{"formula": "Cu2O", "sg": "Pn-3m", "case": "Rh on Cu's site", "xc": "r2SCAN meta-GGA", "nearest-neighbour Rh–O distance, charge state +1 [Å]": 1.99, "Δr(Rh) from the lattice site, q = +1 [Å]": 0.01, "nearest-neighbour Rh–O distance, charge state -1 [Å]": 2.07, "Δr(Rh) from the lattice site, q = -1 [Å]": 0.00}
{"formula": "ordered PbZr₀.₅Ti₀.₅O₃", "sg": "R3m", "case": "Rh_Pb defect, on the 3a site with 9 O neighbours at a mean 2.77 Å", "xc": "HSE06 hybrid DFT", "nearest-neighbour Rh–O distance, charge state +1 [Å]": 1.90, "Δr(Rh) from the lattice site, q = +1 [Å]": 0.86, "nearest-neighbour Rh–O distance, charge state 0 [Å]": 2.05, "Δr(Rh) from the lattice site, q = 0 [Å]": 1.69, "nearest-neighbour Rh–O distance, charge state -1 [Å]": 2.07, "Δr(Rh) from the lattice site, q = -1 [Å]": 1.56}
{"formula": "monoclinic ZrO₂", "sg": "P2₁/c", "case": "Rh_Zr defect", "xc": "r2SCAN meta-GGA", "remark": "this charge state isn't settled", "nearest-neighbour Rh–O distance, charge state +4 [Å]": 1.87, "Δr(Rh) from the lattice site, q = +4 [Å]": 0.45}